Compound  System  Method  Remark  Result
Cl-covered Al(111) (5.4 Cl atoms per nm² on the terrace)  etch step *AlCl + *Cl → AlCl2(g) (the Al is an adatom, and takes Cl from the terrace), 1.10 nm² slab cell  RPBE//r²SCAN+rVV10  not checked against measurements; the open-shell product is less sure  energy change on desorption of the gaseous product 1.39 eV
hydroxylated HfO2 (monoclinic) (-111), 2.3 terminal + 2.3 bridging OH/nm^2  reaction O-H* + WF6 → O-WF5* + HF (first ligand exchange), in-plane supercell area 1.31 nm²  RPBE//r²SCAN+rVV10  not checked against measurements; includes a rearrangement after desorption; other bonds change too  ΔE_des of the gaseous product -0.50 eV
bare tetragonal SrTiO3(001), TiO2-ended  etch step *Ti + *OH + HCl(g) → *Ti-Cl + H2O(g) (HCl turning OH into H2O, with its Cl going to Ti; once the site has reacted with 1 HCl), 1.21 nm² cell  rev-vdW-DF2//r²SCAN+rVV10  not checked against measurements; a better way to the gas may need less  energy change on desorption of the gaseous product 1.08 eV
Cl-covered Ru(0001) (1.0 Cl atoms per nm² on the terrace)  etch step *RuO3 + *Cl → RuO3Cl(g) (the Ru is an adatom, and takes Cl from the terrace), 1.01 nm² slab cell  rev-vdW-DF2//r²SCAN+rVV10  not checked against measurements; a structure isn't fully relaxed; its electronic state is in doubt; the open-shell product is less sure  energy change on desorption of the gaseous product 5.58 eV